Simulation summary

| crystal | space group | theory | remark | heat of formation [eV/atom] |
|---|---|---|---|---|
| Nb$_2$PtTe$_6$ | C2/m | HSE06 | doubtful: it includes the strain energy of another functional's geometry | -0.53 |
| Pt$_2$ScSi | Cmcm | rSCAN | doubtful: it includes the strain energy of another functional's geometry | -1.21 |
| Ta$_3$C$_2$ | R$\bar{3}$m | SCAN+rVV10 | doubtful: it includes the strain energy of another functional's geometry | -0.64 |
| Ir$_3$Ba$_2$O$_9$ | I23 | HSE06 | doubtful: a missing or small moment may come from starting with too little spin, or none | -1.36 |
| NaCsPH | P3m1 | MACE-MPA-0 (machine-learned potential) | - | -0.36 |
| Pd$_8$NbTi$_2$ | C2/m | r2SCAN | - | -0.55 |
| Ga$_2$Cr$_3$Mn | Amm2 | TPSS | doubtful: it includes the strain energy of another functional's geometry | -0.09 |
| InAu$_2$SbBi$_2$ | R3m | LDA | doubtful: it includes the strain energy of another functional's geometry | -0.06 |
| CaSr$_2$BaSb$_2$O | I4mm | MACE-MPA-0 (machine-learned potential) | - | -1.59 |
| SrPtPdO6 | P312 | mBEEF | doubtful: it includes the strain energy of another functional's geometry | -1.17 |
| SrPdZnGe2 | I-4m2 | MACE-MPA-0 (machine-learned potential) | - | -0.56 |
| IrLi$_4$O$_5$ | I4/m | MACE-MPA-0 (machine-learned potential) | - | -1.60 |
| SnPd$_2$Ni$_2$Ag | Imm2 | GAM | - | -0.09 |
| Cu$_8$AuAgCa$_4$As$_6$ | I$\bar{4}$2m | MS-PBEl | doubtful: it includes the strain energy of another functional's geometry | -0.48 |
| Pt$_3$Ni$_3$CoFe | C2/m | MACE-MPA-0 (machine-learned potential) | - | -0.12 |
| Sn$_2$AuLi$_2$ | I4$_1$/amd | BEEF-vdW | doubtful: it includes the strain energy of another functional's geometry | -0.39 |